Computed values

ZrTi4Co5 in P4/mmm, tetragonal by DFT-r2SCAN -> real relative permittivity (n² − k²) at 633 nm 12, imaginary permittivity ε″ at 633 nm 19
RhCu8Zn6 in R-3, rhombohedral by DFT-r2SCAN -> real relative permittivity (n² − k²) at 633 nm -12, imaginary permittivity ε″ at 633 nm 16
MgNiRuGa in Pmmm, orthorhombic by DFT-r2SCAN -> real relative permittivity (n² − k²) at 633 nm -1.3, imaginary permittivity ε″ at 633 nm 19
GdPdP in P63/mmc, hexagonal by DFT-r2SCAN -> real relative permittivity (n² − k²) at 633 nm 5.2, imaginary permittivity ε″ at 633 nm 20
ZrNiGa5 in P4/mmm, tetragonal by DFT-r2SCAN -> real relative permittivity (n² − k²) at 633 nm -1.7, imaginary permittivity ε″ at 633 nm 25
SrAu6Si in R-3m, rhombohedral by DFT-r2SCAN -> real relative permittivity (n² − k²) at 633 nm -5.0, imaginary permittivity ε″ at 633 nm 25
WFe2Pt in P4/mmm by DFT-r2SCAN -> real relative permittivity (n² − k²) at 633 nm -4.5, imaginary permittivity ε″ at 633 nm 28
SrRh4Bi12 in Im-3, cubic by r2SCAN+rVV10 -> real relative permittivity (n² − k²) at 633 nm -0.32, imaginary permittivity ε″ at 633 nm 33
WFe4Pt in F-43m, cubic by DFT-r2SCAN -> real relative permittivity (n² − k²) at 633 nm 1.5, imaginary permittivity ε″ at 633 nm 29
Y2CuAs2 in P63/mmc, hexagonal by DFT-r2SCAN -> real relative permittivity (n² − k²) at 633 nm 4.9, imaginary permittivity ε″ at 633 nm 18
Sr2CaGe2N2 in P21/m, monoclinic by DFT-r2SCAN -> real relative permittivity (n² − k²) at 633 nm 8.3, imaginary permittivity ε″ at 633 nm 2.6
La2TaRh3Ge4 in P-4m2, tetragonal by DFT-r2SCAN -> real relative permittivity (n² − k²) at 633 nm -0.46, imaginary permittivity ε″ at 633 nm 16